With optB86b-vdW, we obtain for the SnSSe-on-ZrSe2 bilayer, AbC CbA stacked, with the SnSSe layer ordered S-Sn-Se upward (sites labeled bottom to top, uppercase for anions and lowercase for cations, strained to the same lattice parameter) (remark: not checked against measurements; rough, as the gap is nearly or fully closed) a potential step ΔV (upper minus lower vacuum) of 354.3 mV.

With optB86b-vdW, we obtain for a bilayer of BiTeCl (Te-Bi-Cl from the bottom) in AbC BaC stacking (stacking sequence read from the bottom up, capital letters denote anions) (remark: not checked against measurements) a potential step ΔV (upper minus lower vacuum) of -1920.2 mV, a rigid-layer shear mode frequency of 14.1 cm^-1 and a LB mode frequency (rigid-layer approximation) of 22.8 cm^-1.

With HSE06-D3(BJ) on r2SCAN+rVV10 geometries, we obtain for a bilayer of WSiGeN4 (N-Si-N-W-N-Ge-N from the bottom) on WSi2N4 midway between AbBcBbA BcCaCcB and AbBcBbA CaAbAaC stacking (sites lettered from the bottom, anions in capitals, strained to a common lattice) (remark: not checked against measurements) a potential step ΔV (upper minus lower vacuum) of -558.5 mV.

Calculations on a bilayer of MoSiGeN4 (N-Si-N-Mo-N-Ge-N from the bottom) in AbBcBbA BcCaCcB stacking (stacking sequence read from the bottom up, capital letters denote anions) with HSE06-D3(BJ) on r2SCAN+rVV10 geometries (remark: not checked against measurements) yield a potential step ΔV (upper minus lower vacuum) of -965.8 mV.

Calculations on the SnSSe-on-HfSe2 bilayer, AbC CbA stacked, with the SnSSe layer ordered Se-Sn-S upward (sites labeled bottom to top, uppercase for anions and lowercase for cations, strained to the same lattice parameter) with rev-vdW-DF2 (remark: not checked against measurements) yield a potential step ΔV (upper minus lower vacuum) of -285.6 mV.

Calculations on a bilayer of BiTeBr (Te-Bi-Br from the bottom) midway between AbC AcB and AbC BaC stacking (stacking sequence read from the bottom up, capital letters denote anions) with optB86b-vdW (remark: not checked against measurements) yield a potential step ΔV (upper minus lower vacuum) of -1545.3 mV.

With HSE06-D3(BJ) on r2SCAN+rVV10 geometries, we obtain for a bilayer of ZrSSe (S-Zr-Se from the bottom) in AbC BaC stacking (stacking sequence read from the bottom up, capital letters denote anions) (remark: not checked against measurements) a potential step ΔV (upper minus lower vacuum) of -142.2 mV.

With HSE06-D3(BJ) on r2SCAN+rVV10 geometries, we obtain for a bilayer of PtSSe (S-Pt-Se from the bottom) in AbC AbC stacking (sites lettered from the bottom, anions in capitals) (remark: not checked against measurements) a potential step ΔV (upper minus lower vacuum) of 1358.1 mV.

Calculations on a bilayer of GaSe-type Ga2SSe (S-Ga-Ga-Se from the bottom) on PtSe2 midway between AbC AbbA and AbC BccB stacking (sites labeled bottom to top, uppercase for anions and lowercase for cations, strained to the same lattice parameter) with rev-vdW-DF2 (remark: not checked against measurements) yield a potential step ΔV (upper minus lower vacuum) of 352.3 mV.